Simulation summary

formula  symmetry  method  result  experiment
CaMgFeH6  P-3m1, No. 164  DFT-PBE  density 2.50 g/cm³; energy above competing phases 131 meV/atom; cohesive energy 2.72 eV/atom  -
LiBr  P6_3/mmc, No. 194  DFT-r2SCAN  density 3.52 g/cm³; energy above competing phases 17 meV/atom; cohesive energy 3.18 eV/atom  LiBr (Fm-3m): cohesive energy = 622.48 kJ/mol, or 3.2258 eV per atom (298 K); LiBr (NaCl type, Fm-3m): density = 3.463 g/cm³
TaCI  Pmmn  r²SCAN+rVV10  density 7.77 g/cm³; energy above competing phases 238 meV/atom; cohesive energy 6.19 eV/atom; states at Fermi level 0.01 per eV per atom  -
CaAg2GeS4  I222  DFT-r2SCAN  density 4.33 g/cm³; energy above competing phases 33 meV/atom; cohesive energy 3.76 eV/atom  -
Ag2SnSiSe4  I222  r²SCAN+rVV10  density 5.84 g/cm³; energy above competing phases 55 meV/atom; cohesive energy 3.49 eV/atom  -
LiScCo2Ga2  Cmc2_1, No. 36  DFT-PBEsol  density 6.15 g/cm³; states at Fermi level 0.91 per eV per atom  -
BiFeIrO6  P312  r²SCAN+U  density 8.11 g/cm³; states at Fermi level 0.038 per eV per atom  -
PuCoC2  Amm2, No. 38  DFT-r2SCAN  density 11.04 g/cm³; energy above competing phases 6 meV/atom; cohesive energy 6.02 eV/atom; states at Fermi level 0.32 per eV per atom  -
ordered ZrI1.5Cl0.5  P2_1/m, No. 11  r²SCAN+rVV10  density 5.56 g/cm³; energy above competing phases 51 meV/atom; cohesive energy 4.18 eV/atom  -
LiLa2BiI6  Cm  r²SCAN+D4  density 5.42 g/cm³  -
Cs2Po  Pnma, No. 62  r²SCAN+rVV10  density 5.15 g/cm³; cohesive energy 2.47 eV/atom  -
Ni2CoSe4  C2/m, No. 12  DFT-r2SCAN  density 6.96 g/cm³; states at Fermi level 0.51 per eV per atom  -
Hf3Ru3Ge2Sb  P-62m  DFT-r2SCAN  density 11.94 g/cm³; cohesive energy 6.06 eV/atom; states at Fermi level 0.375 per eV per atom  -
Y2ZrO5  C2/c, No. 15  DFT-r2SCAN  density 5.30 g/cm³; energy above competing phases 85 meV/atom; cohesive energy 7.28 eV/atom  -
YBi2O4Cl  P4/mmm, No. 123  r²SCAN+rVV10  density 7.66 g/cm³; energy above competing phases -85 meV/atom; cohesive energy 5.07 eV/atom  -
IrSn  P2_1/m, No. 11  DFT-PBE  density 13.08 g/cm³; energy above competing phases 33 meV/atom; cohesive energy 5.42 eV/atom; states at Fermi level 0.46 per eV per atom  -
CaSnN2  Pna2_1, No. 33  DFT-r2SCAN  density 4.70 g/cm³; energy above competing phases 25 meV/atom; cohesive energy 4.31 eV/atom  -
Ir3Te6I2  R-3, No. 148  DFT-r2SCAN  density 9.21 g/cm³; cohesive energy 3.51 eV/atom; states at Fermi level 0.19 per eV per atom  -
LiCa2Ir3  P6_3/mmc, No. 194  DFT-r2SCAN  density 10.29 g/cm³; cohesive energy 4.96 eV/atom; states at Fermi level 0.45 per eV per atom  -
Ag6Si2O7  P2/c, No. 13  DFT-r2SCAN  density 6.72 g/cm³; energy above competing phases 19 meV/atom; cohesive energy 4.38 eV/atom  density = 6.58 g/cm³ (monoclinic, single crystal)
Na2CrCl4  P2_1/c, No. 14  DFT-r2SCAN  density 2.53 g/cm³; energy above competing phases 6 meV/atom; cohesive energy 3.34 eV/atom  -
La2VMoO6  P2_1/c, No. 14  r²SCAN+U+rVV10  density 6.80 g/cm³; energy above competing phases 9 meV/atom  -
CuV2O6  P-1, No. 2  r²SCAN+U  density 3.93 g/cm³; energy above competing phases -12 meV/atom  -
Na2BaFeV2O8  P-3m1, No. 164  r²SCAN+U  density 4.06 g/cm³; energy above competing phases -14 meV/atom  -